Relaxed structures from a DFT study of these cases:
- an O vacancy with added H and F near the interface of orthorhombic Hf0.5Zr0.5O2(100) on amorphous SiO2
- an O vacancy near the interface of orthorhombic Hf0.5Zr0.5O2(100) on amorphous SiO2

They can include metastable forms and reference structures, such as a clean host or a free molecule. Learned potentials proposed many of the starting structures, and made any amorphous part.

A periodic cell (FHHf25O173Si37Zr25, charge -1, net moment 1 μB), relaxed in r2SCAN:
262
Lattice="11.3069 0 0 0.0483 11.343 0 0 0 25.8547" pbc="T T T"
O 9.693 7.973 -0.001
O 11.19 10.249 0.024
O 2.884 5.995 0.107
O 6.749 1.046 0.163
O 4.939 7.65 0.212
O 7.267 8.841 0.245
O 9.324 1.86 0.268
O 0.358 6.768 0.303
O 4.902 4.11 0.368
O 2.448 10.915 0.355
Zr 9.123 4.106 0.941
Zr 2.412 1.828 0.954
Hf 1.123 4.978 0.981
Hf 3.562 9.318 1.089
Zr 11.302 8.589 1.188
Hf 5.91 2.763 1.346
Zr 4.642 5.832 1.27
Zr 6.855 10.682 1.306
Hf 10.473 0.591 1.446
Hf 8.226 7.399 1.396
O 8.821 10.729 1.741
O 4.251 1.581 1.755
O 10.933 3.676 1.808
O 6.583 6.216 1.851
O 1.872 8.42 1.869
O 7.682 3.304 2.41
O 2.034 3.388 2.422
O 5.311 10.063 2.389
O 0.951 1.064 2.459
O 3.151 5.567 2.581
O 8.872 5.599 2.56
O 9.908 7.92 2.554
O 4.178 7.892 2.662
O 11.071 10.203 2.682
O 6.469 1.007 2.754
O 0.685 6.117 2.944
O 5.283 4.059 2.959
O 7.49 8.686 2.955
O 3.004 10.681 2.978
O 9.796 1.603 3.098
Zr 4.557 0.49 3.624
Zr 0.272 2.841 3.616
Zr 7.041 5.119 3.646
Zr 2.442 7.331 3.62
Zr 9.33 9.676 3.773
Hf 7.957 1.807 4.015
Hf 3.441 4.091 3.994
Hf 10.266 6.279 3.993
Hf 5.671 8.591 3.963
Hf 1.256 10.855 4.023
O 3.548 2.038 4.426
O 10.267 4.185 4.449
O 5.807 6.542 4.471
O 8.115 11.094 4.509
O 1.289 8.745 4.555
O 0.542 1.279 5.012
O 7.312 3.554 5.041
O 5.137 10.354 5.003
O 2.792 5.808 5.069
O 9.576 8.068 5.068
O 1.693 3.566 5.185
O 8.429 5.825 5.202
O 6.213 1.32 5.339
O 3.936 8.148 5.282
O 10.754 10.386 5.26
O 2.642 11.175 5.607
O 4.72 4.277 5.693
O 6.982 8.809 5.676
O 9.156 1.981 5.771
O 11.293 6.33 5.753
Zr 2.342 1.832 6.277
Zr 9.137 4.066 6.273
Zr 4.533 6.386 6.285
Zr 6.886 10.919 6.263
Zr 0.199 8.389 6.38
Hf 10.395 0.586 6.589
Hf 5.887 2.919 6.648
Hf 1.367 5.146 6.647
Hf 8.135 7.415 6.573
Hf 3.718 9.768 6.641
O 10.956 3.819 7.102
O 6.401 6.269 7.135
O 4.208 1.786 7.167
O 8.678 10.834 7.181
O 1.889 9.198 7.344
O 0.863 1.056 7.524
O 7.65 3.466 7.731
O 3.223 5.557 7.728
O 9.842 7.922 7.691
O 5.463 10.271 7.657
O 8.773 5.677 7.842
O 2.061 3.323 7.928
O 4.195 8.039 7.884
O 10.967 10.209 7.88
O 6.612 1.19 7.984
O 7.505 8.578 8.347
O 3.194 11.029 8.434
O 9.818 1.722 8.483
O 5.277 3.963 8.469
O 0.686 5.779 8.524
Zr 2.191 7.356 8.479
Zr 0.218 2.912 8.913
Zr 6.911 5.273 8.91
Zr 9.226 9.757 8.871
Zr 4.822 0.763 8.974
Hf 1.31 10.727 9.024
Hf 10.191 6.403 9.187
Hf 5.717 8.762 9.246
Hf 7.991 1.993 9.333
Hf 3.408 4.156 9.347
O 5.649 6.715 9.723
O 10.225 4.309 9.841
O 1.435 8.764 9.865
O 0.843 1.206 9.993
O 8.356 11.308 10.035
O 3.671 2.067 10.132
O 5.277 10.549 10.224
O 2.747 5.955 10.282
O 9.641 8.215 10.295
O 7.308 3.76 10.425
O 8.41 6.037 10.421
H 3.013 8.626 10.444
O 10.791 10.414 10.361
O 6.271 1.512 10.627
O 1.621 3.597 10.602
O 3.901 8.486 10.87
O 7.025 8.975 10.97
O 4.685 4.425 11.08
O 0.037 6.615 11.053
O 9.129 2.218 11.222
O 2.304 10.817 11.226
Zr 0.082 8.739 11.412
Zr 2.228 1.515 11.462
Zr 9.044 4.304 11.518
Zr 4.442 6.483 11.482
Hf 9.964 0.418 11.65
Zr 6.812 10.999 11.652
Hf 1.259 5.29 11.801
Hf 8.232 7.594 11.87
Hf 5.921 3.097 12.025
O 6.368 6.451 12.2
O 0.275 1.476 12.519
O 10.891 4.006 12.494
F 1.842 8.35 12.489
Hf 3.464 9.793 12.634
O 8.517 11.061 12.645
O 2.986 5.9 12.86
O 9.91 8.193 12.915
O 3.515 0.708 13.041
O 8.774 5.832 13.029
O 11.021 10.323 12.953
O 6.154 1.324 13.103
O 1.916 3.212 13.241
O 7.405 3.849 13.243
Si 0.291 2.849 13.344
O 4.614 7.821 13.315
O 5.35 10.398 13.251
O 4.493 3.302 13.525
Si 6.108 7.293 13.634
O 7.328 8.301 13.597
Si 4.942 0.564 13.847
O 0.781 5.849 13.766
Si 10.334 9.302 14.034
Si 7.79 5.177 14.164
Si 3.153 3.455 14.364
Si 2.24 6.098 14.356
O 2.687 9.834 14.43
O 6.475 6.048 14.658
O 11.065 2.633 14.806
O 0.269 8.718 14.882
O 9.193 9.644 15.134
O 2.885 4.836 15.15
O 2.45 7.375 15.316
Si 1.807 8.866 15.359
O 4.893 0.749 15.467
O 2.882 2.307 15.483
O 8.666 4.976 15.511
O 0.341 0.259 15.991
Si 11.079 1.761 16.159
Si 4.132 1.864 16.403
O 9.459 7.368 16.449
O 9.519 1.617 16.555
O 5.045 3.21 16.585
Si 9.144 8.959 16.616
Si 9.391 5.777 16.73
O 1.664 9.486 16.869
O 10.809 5.041 17.029
O 0.569 2.659 17.246
Si 0.444 10.503 17.21
O 7.501 3.055 17.358
O 7.704 9.152 17.391
O 10.339 9.708 17.438
Si 6.052 3.59 17.793
O 3.689 1.412 17.901
Si 8.737 2.167 17.85
Si 11.116 3.827 18.077
O 8.653 5.565 18.14
O 6.114 5.162 18.192
O 0.63 0.084 18.524
O 8.197 0.898 18.669
O 9.78 3.098 18.681
Si 7.039 8.915 18.878
Si 7.359 5.816 19.04
O 5.585 2.738 19.084
O 5.429 9.038 19.175
O 0.708 4.339 19.292
O 7.328 7.393 19.296
Si 4.266 1.851 19.375
O 1.293 6.906 19.671
O 7.744 9.961 19.885
Si 8.434 0.041 20.011
O 0.629 9.404 19.994
Si 0.276 10.962 20.022
O 4.712 0.526 20.155
O 10.027 11.14 20.295
O 3.31 2.667 20.413
Si 1.174 5.438 20.353
O 7.492 5.077 20.463
O 3.097 8.7 20.47
Si 1.549 8.238 20.564
Si 4.703 8.78 20.628
O 2.638 5.105 20.916
O 0.994 0.466 21.139
O 7.886 0.91 21.228
O 5.088 4.388 21.21
O 5.248 7.436 21.348
Si 3.579 3.924 21.446
O 0.179 5.524 21.631
Si 4.686 0.152 21.739
Si 6.587 4.627 21.726
O 5.096 9.931 21.704
O 0.985 7.968 22.06
O 7.205 3.259 22.292
O 3.249 0.379 22.371
Si 7.208 1.662 22.452
Si 1.688 0.661 22.573
O 5.713 1.065 22.587
Si 0.43 6.625 22.81
O 6.511 5.772 22.869
Si 5.483 7.03 22.906
O 3.384 3.69 23.038
O 1.41 2.15 23.141
O 4.086 6.7 23.621
O 10.386 6.747 23.673
O 1.204 10.927 23.665
O 8.091 1.371 23.777
O 1.622 6.238 23.805
O 6.182 8.234 23.75
Si 2.517 2.859 24.143
Si 2.823 6.963 24.645
O 3.314 1.726 24.949
O 2.654 8.486 25.146
Si 7.942 1.88 25.286
Si 10.197 6.425 25.274
Si 5.877 8.689 25.26
Si 1.135 11.088 25.26
O 1.876 3.584 25.491
O 10.696 4.789 25.52
O 7.452 3.386 25.619
O 5.206 10.112 25.635
O 0.59 1.215 25.776
O 8.642 5.887 25.812

A periodic cell (FHHf25O173Si37Zr25, charge +2), relaxed in r2SCAN:
262
Lattice="11.3069 0 0 0.0483 11.343 0 0 0 25.8547" pbc="T T T"
O 11.176 10.281 0.033
O 2.862 6.01 0.144
O 6.73 1.068 0.152
O 4.935 7.661 0.215
O 9.303 1.878 0.285
O 0.329 6.771 0.305
O 7.256 8.838 0.251
O 4.869 4.102 0.401
O 2.44 10.917 0.366
Zr 2.432 1.837 0.931
Zr 9.115 4.112 0.925
Hf 1.088 4.965 0.909
Hf 3.546 9.283 1.017
Zr 11.289 8.603 1.163
Hf 5.92 2.769 1.345
Zr 4.641 5.841 1.255
Zr 6.828 10.693 1.253
Hf 10.469 0.607 1.423
Hf 8.228 7.396 1.381
O 8.797 10.73 1.741
O 4.259 1.589 1.778
O 10.918 3.686 1.823
O 6.589 6.193 1.851
O 1.857 8.443 1.873
O 7.696 3.32 2.427
O 2.036 3.407 2.444
O 5.329 10.09 2.406
O 0.937 1.087 2.461
O 9.912 7.925 2.544
O 3.226 5.585 2.645
O 8.896 5.604 2.581
O 6.498 1.024 2.742
O 4.164 7.925 2.654
O 11.044 10.23 2.683
O 0.708 6.124 2.929
O 5.301 4.011 3.013
O 7.488 8.663 2.972
O 3.016 10.731 3.042
O 9.792 1.614 3.115
Zr 4.605 0.51 3.602
Zr 0.268 2.846 3.595
Zr 7.061 5.112 3.626
Zr 2.419 7.325 3.587
Zr 9.265 9.703 3.691
Hf 5.65 8.597 3.945
Hf 7.957 1.819 4.006
Hf 3.44 4.072 3.988
Hf 10.31 6.299 3.986
Hf 1.262 10.886 3.969
O 3.507 1.982 4.471
O 10.347 4.243 4.525
O 5.827 6.533 4.474
O 1.249 8.795 4.497
O 8.095 11.104 4.527
O 0.519 1.281 5.041
O 9.578 8.093 5.047
O 5.076 10.342 5.039
O 7.312 3.562 5.068
O 2.759 5.804 5.099
O 1.689 3.54 5.231
O 8.47 5.835 5.225
O 6.187 1.309 5.342
O 3.949 8.085 5.278
O 10.706 10.392 5.271
O 4.702 4.258 5.715
O 0.188 6.521 5.709
O 6.973 8.818 5.684
O 2.48 11.077 5.74
O 9.174 2.02 5.776
Zr 4.595 6.336 6.242
Zr 0.063 8.64 6.23
Zr 2.334 1.792 6.28
Zr 9.115 4.088 6.286
Zr 6.873 10.902 6.268
Hf 10.395 0.648 6.596
Hf 1.353 5.102 6.593
Hf 8.141 7.431 6.567
Hf 3.676 9.683 6.607
Hf 5.881 2.893 6.655
O 6.429 6.271 7.138
O 1.91 8.579 7.129
O 4.16 1.766 7.216
O 10.957 3.959 7.178
O 8.706 10.851 7.183
O 0.845 1.133 7.614
O 7.63 3.466 7.743
O 3.13 5.641 7.653
O 9.896 7.968 7.653
O 5.427 10.249 7.664
O 11.079 10.209 7.838
O 8.782 5.706 7.864
O 4.256 8.005 7.913
O 6.566 1.173 7.988
O 2.011 3.395 7.963
O 0.727 6.263 8.309
O 7.542 8.596 8.341
O 5.247 3.998 8.446
O 3.105 10.841 8.408
O 9.801 1.76 8.459
Zr 2.435 7.354 8.735
Zr 6.924 5.271 8.923
Zr 9.243 9.773 8.859
Zr 4.785 0.677 8.968
Zr 0.201 2.904 8.96
Hf 1.257 10.857 9.13
Hf 10.194 6.439 9.19
Hf 7.958 1.972 9.343
Hf 5.757 8.764 9.261
Hf 3.429 4.066 9.36
O 5.66 6.706 9.726
O 1.381 8.795 9.765
O 10.353 4.408 9.865
O 8.337 11.305 10.006
O 0.732 1.23 10.122
O 3.6 2.003 10.078
O 2.76 5.882 10.252
O 9.658 8.197 10.265
O 5.231 10.512 10.267
O 7.323 3.748 10.42
O 8.419 6.027 10.423
H 3.007 8.856 10.436
O 10.759 10.407 10.354
O 6.24 1.497 10.629
O 1.641 3.567 10.647
O 3.846 8.402 10.695
O 0.108 6.634 11.024
O 7.048 8.979 10.957
O 4.688 4.389 11.081
O 9.177 2.236 11.168
O 2.292 10.826 11.208
Zr 0.084 8.74 11.424
Zr 9.05 4.312 11.527
Zr 4.459 6.44 11.485
Zr 2.226 1.537 11.551
Hf 10.006 0.443 11.667
Zr 6.823 10.999 11.672
Hf 1.228 5.257 11.854
Hf 8.238 7.589 11.875
Hf 5.939 3.081 12.072
O 6.369 6.44 12.189
F 1.885 8.352 12.405
O 10.884 3.989 12.524
O 0.284 1.467 12.603
Hf 3.5 9.784 12.639
O 8.531 11.106 12.629
O 2.979 5.893 12.84
O 9.92 8.192 12.889
O 11.027 10.305 12.935
O 3.544 0.689 13.024
O 8.776 5.832 13.019
O 6.172 1.312 13.118
O 7.431 3.852 13.237
O 4.621 7.84 13.236
O 1.908 3.209 13.279
O 5.374 10.39 13.265
Si 0.279 2.85 13.422
O 4.481 3.277 13.509
Si 6.109 7.298 13.621
O 7.325 8.309 13.57
O 0.794 5.833 13.788
Si 4.963 0.552 13.876
Si 10.353 9.285 14.043
Si 7.802 5.183 14.182
Si 3.165 3.438 14.399
Si 2.263 6.088 14.366
O 2.701 9.829 14.388
O 6.469 6.053 14.637
O 0.314 8.679 14.822
O 11.036 2.647 14.867
O 2.923 4.837 15.149
O 9.216 9.618 15.132
O 2.509 7.382 15.278
Si 1.832 8.856 15.344
O 4.893 0.736 15.479
O 2.886 2.28 15.49
O 8.677 4.987 15.511
O 0.354 0.249 15.991
Si 11.062 1.735 16.209
Si 4.135 1.85 16.433
O 9.497 7.358 16.433
O 9.506 1.561 16.588
O 5.03 3.209 16.574
Si 9.168 8.943 16.634
Si 9.411 5.773 16.747
O 1.695 9.473 16.835
O 10.813 5.01 17.031
Si 0.48 10.49 17.211
O 0.557 2.626 17.29
O 7.49 3.065 17.312
O 7.731 9.132 17.4
O 10.379 9.691 17.425
Si 6.049 3.6 17.781
O 3.697 1.389 17.918
Si 8.698 2.161 17.853
Si 11.095 3.805 18.103
O 8.658 5.577 18.144
O 6.119 5.172 18.173
O 0.72 0.035 18.527
O 8.097 0.921 18.674
O 9.744 3.09 18.682
Si 7.05 8.909 18.892
Si 7.357 5.816 19.042
O 5.582 2.751 19.071
O 5.438 9.044 19.175
O 0.684 4.323 19.313
O 7.325 7.388 19.317
Si 4.28 1.849 19.389
O 1.268 6.901 19.674
O 7.767 9.954 19.888
Si 8.42 0.055 19.994
Si 0.279 10.954 20.014
O 0.558 9.381 20.052
O 4.749 0.539 20.178
O 10.034 11.223 20.192
O 3.306 2.662 20.411
Si 1.157 5.433 20.356
O 3.075 8.723 20.419
O 7.49 5.056 20.454
Si 1.539 8.233 20.562
Si 4.681 8.78 20.609
O 2.621 5.104 20.926
O 0.99 0.45 21.142
O 7.903 0.891 21.247
O 5.079 4.394 21.195
O 5.193 7.425 21.34
Si 3.574 3.925 21.43
O 0.166 5.515 21.64
Si 6.579 4.616 21.713
O 5.068 9.913 21.708
Si 4.697 0.14 21.752
O 1.053 7.938 22.087
O 7.178 3.246 22.298
O 3.26 0.394 22.384
Si 7.209 1.65 22.449
Si 1.694 0.651 22.562
O 5.732 1.023 22.625
Si 0.435 6.613 22.806
O 6.496 5.764 22.857
Si 5.463 7.013 22.884
O 3.393 3.686 23.033
O 1.41 2.133 23.154
O 4.081 6.684 23.647
O 10.385 6.763 23.667
O 6.173 8.216 23.737
O 1.213 10.921 23.67
O 8.108 1.387 23.78
O 1.593 6.197 23.846
Si 2.526 2.853 24.118
Si 2.807 6.938 24.637
O 3.325 1.736 24.963
O 2.637 8.468 25.151
Si 5.88 8.68 25.233
Si 7.931 1.898 25.272
Si 10.181 6.44 25.251
Si 1.131 11.104 25.251
O 1.879 3.58 25.479
O 10.68 4.786 25.505
O 7.437 3.401 25.638
O 5.207 10.106 25.623
O 0.593 1.23 25.787
O 8.637 5.895 25.814
O 9.677 7.988 25.844

A periodic cell (FHHf25O173Si37Zr25, charge -2, net moment 2 μB), relaxed in r2SCAN:
262
Lattice="11.3069 0 0 0.0483 11.343 0 0 0 25.8547" pbc="T T T"
O 9.694 7.966 0.002
O 11.198 10.235 0.015
O 2.888 5.991 0.099
O 6.754 1.036 0.157
O 4.938 7.643 0.206
O 7.267 8.837 0.238
O 9.33 1.854 0.266
O 0.364 6.766 0.298
O 4.905 4.108 0.354
O 2.452 10.913 0.358
Zr 9.126 4.103 0.943
Zr 2.407 1.822 0.961
Hf 1.131 4.983 1.005
Hf 3.563 9.321 1.111
Zr 11.303 8.582 1.194
Hf 5.905 2.758 1.34
Zr 4.641 5.825 1.272
Zr 6.857 10.676 1.315
Hf 10.475 0.581 1.447
Hf 8.223 7.394 1.396
O 8.823 10.723 1.731
O 4.247 1.577 1.751
O 10.936 3.671 1.805
O 6.583 6.209 1.84
O 1.874 8.41 1.866
O 7.677 3.294 2.399
O 2.029 3.375 2.423
O 5.309 10.052 2.393
O 0.952 1.054 2.456
O 3.129 5.555 2.562
O 8.868 5.592 2.552
O 9.906 7.913 2.555
O 6.461 0.999 2.745
O 4.178 7.877 2.659
O 11.071 10.196 2.676
O 5.274 4.062 2.94
O 0.675 6.109 2.933
O 7.488 8.682 2.943
O 3.004 10.666 2.967
O 9.794 1.596 3.087
Zr 4.555 0.482 3.635
Zr 0.266 2.832 3.622
Zr 7.038 5.111 3.646
Zr 2.443 7.325 3.631
Zr 9.334 9.665 3.782
Hf 7.953 1.797 4.011
Hf 3.436 4.083 3.991
Hf 10.26 6.27 3.995
Hf 5.674 8.579 3.969
Hf 1.256 10.844 4.03
O 3.546 2.033 4.417
O 10.26 4.175 4.436
O 5.803 6.53 4.455
O 1.289 8.74 4.545
O 8.108 11.082 4.494
O 0.539 1.269 5.01
O 7.303 3.542 5.021
O 5.137 10.342 5.002
O 2.788 5.795 5.057
O 9.57 8.057 5.071
O 1.688 3.556 5.181
O 8.427 5.813 5.196
O 10.754 10.376 5.25
O 6.206 1.306 5.324
O 3.933 8.137 5.273
O 2.654 11.17 5.589
O 4.715 4.268 5.673
O 11.298 6.318 5.734
O 6.984 8.795 5.666
O 9.154 1.964 5.751
Zr 2.334 1.826 6.287
Zr 9.127 4.052 6.274
Zr 4.525 6.376 6.292
Zr 6.886 10.909 6.264
Zr 0.199 8.369 6.389
Hf 10.393 0.574 6.597
Hf 5.874 2.908 6.642
Hf 8.136 7.401 6.586
Hf 3.717 9.76 6.646
Hf 1.361 5.135 6.65
O 10.948 3.814 7.091
O 6.393 6.262 7.112
O 4.2 1.767 7.157
O 8.68 10.804 7.165
O 1.889 9.197 7.331
O 0.877 1.018 7.517
O 7.641 3.446 7.692
O 3.211 5.546 7.72
O 9.853 7.886 7.705
O 5.469 10.254 7.657
O 8.758 5.66 7.839
O 2.038 3.321 7.931
O 4.192 8.027 7.873
O 10.964 10.192 7.875
O 6.608 1.174 7.963
O 7.502 8.554 8.335
O 9.815 1.704 8.433
O 5.252 3.954 8.432
O 3.199 11.011 8.429
O 0.659 5.8 8.504
Zr 2.185 7.349 8.474
Zr 0.175 2.928 8.936
Zr 6.906 5.257 8.909
Zr 9.226 9.722 8.87
Zr 4.832 0.745 8.977
Hf 1.308 10.727 9.02
Hf 10.157 6.338 9.24
Hf 7.997 1.977 9.321
Hf 3.407 4.138 9.349
Hf 5.717 8.745 9.252
O 5.632 6.702 9.716
O 10.211 4.288 9.834
O 1.435 8.762 9.852
O 0.802 1.198 10.004
O 8.354 11.275 10.004
O 3.659 2.051 10.1
O 5.267 10.533 10.228
O 7.253 3.732 10.323
O 2.733 5.932 10.271
O 9.635 8.186 10.305
O 10.791 10.384 10.35
O 8.347 6.026 10.436
H 3.005 8.626 10.431
O 6.287 1.474 10.616
O 1.623 3.577 10.611
O 3.891 8.475 10.856
O 7.024 8.959 10.948
O 0.066 6.627 11.045
O 4.69 4.418 11.072
O 9.163 2.174 11.155
O 2.31 10.822 11.209
Zr 0.088 8.723 11.407
Zr 2.227 1.522 11.452
Zr 4.426 6.462 11.47
Hf 9.999 0.411 11.629
Zr 8.917 4.245 11.616
Zr 6.832 10.982 11.643
Hf 1.227 5.267 11.81
Hf 8.234 7.575 11.88
Hf 5.994 3.108 12.018
O 6.335 6.46 12.228
O 0.286 1.466 12.542
O 10.882 3.995 12.497
F 1.844 8.361 12.493
Hf 3.476 9.796 12.623
O 8.543 11.062 12.625
O 2.966 5.902 12.853
O 9.916 8.196 12.919
O 3.518 0.726 13.028
O 11.044 10.319 12.953
O 6.185 1.329 13.089
O 8.725 5.899 13.099
O 1.917 3.218 13.245
O 5.349 10.421 13.245
Si 0.291 2.852 13.345
O 4.583 7.864 13.303
O 7.355 3.905 13.389
O 4.51 3.298 13.535
Si 6.081 7.353 13.63
O 7.295 8.369 13.559
Si 4.952 0.597 13.822
O 0.768 5.853 13.779
Si 10.342 9.307 14.029
Si 7.75 5.255 14.239
Si 3.167 3.466 14.353
Si 2.233 6.102 14.351
O 2.688 9.849 14.424
O 6.451 6.165 14.717
O 11.074 2.647 14.817
O 0.269 8.731 14.899
O 2.889 4.847 15.145
O 9.202 9.646 15.139
O 2.451 7.382 15.31
Si 1.815 8.874 15.347
O 4.911 0.78 15.449
O 2.891 2.33 15.491
O 8.629 5.046 15.59
O 0.374 0.276 15.995
Si 11.098 1.771 16.16
Si 4.154 1.89 16.389
O 9.499 7.401 16.515
O 9.539 1.609 16.564
O 5.063 3.239 16.59
Si 9.166 8.989 16.63
Si 9.41 5.811 16.781
O 1.683 9.49 16.866
O 10.821 5.048 17.046
Si 0.476 10.518 17.208
O 0.58 2.663 17.259
O 7.522 3.073 17.354
O 7.724 9.18 17.41
O 10.355 9.755 17.446
Si 8.747 2.172 17.846
Si 6.077 3.615 17.79
O 3.723 1.429 17.894
Si 11.123 3.828 18.086
O 6.156 5.185 18.197
O 8.708 5.594 18.215
O 0.681 0.085 18.53
O 8.18 0.911 18.662
O 9.789 3.094 18.689
Si 7.047 8.934 18.888
O 5.607 2.769 19.087
Si 7.384 5.837 19.069
O 5.433 9.049 19.174
O 0.712 4.332 19.307
O 7.337 7.416 19.317
Si 4.291 1.873 19.367
O 1.285 6.907 19.673
O 7.737 9.985 19.904
Si 8.436 0.063 20.005
O 0.617 9.406 20.006
Si 0.286 10.97 20.017
O 4.742 0.55 20.151
O 10.034 11.164 20.259
O 3.325 2.682 20.403
Si 1.173 5.44 20.36
O 7.496 5.097 20.493
O 3.093 8.698 20.457
Si 1.544 8.239 20.565
Si 4.699 8.786 20.622
O 2.639 5.113 20.923
O 0.986 0.469 21.148
O 7.91 0.943 21.225
O 5.089 4.403 21.222
O 5.248 7.446 21.345
Si 3.58 3.93 21.45
O 0.176 5.525 21.635
Si 4.692 0.166 21.731
Si 6.584 4.64 21.747
O 5.077 9.941 21.697
O 0.986 7.968 22.062
O 7.197 3.269 22.311
O 3.254 0.414 22.35
Si 7.219 1.671 22.458
Si 1.691 0.672 22.578
O 5.731 1.058 22.587
Si 0.429 6.626 22.816
O 6.505 5.787 22.884
Si 5.475 7.045 22.909
O 3.381 3.687 23.039
O 1.403 2.158 23.144
O 4.076 6.71 23.61
O 10.384 6.748 23.675
O 6.169 8.254 23.746
O 1.225 10.926 23.663
O 8.103 1.37 23.776
O 1.624 6.238 23.803
Si 2.514 2.86 24.152
Si 2.82 6.969 24.648
O 3.31 1.719 24.943
O 2.65 8.49 25.144
Si 7.947 1.874 25.289
Si 10.199 6.42 25.278
Si 5.871 8.69 25.265
Si 1.142 11.079 25.261
O 1.879 3.582 25.5
O 10.699 4.787 25.522
O 7.455 3.38 25.611
O 5.201 10.111 25.645
O 0.59 1.205 25.77
O 8.642 5.881 25.806
